AuIn2 in Fm-3m, Ge substituting for Au, 1 in 8 by r2SCAN+D3(BJ)-ATM (remark: doubtful) -> ΔE_sub 1.33 eV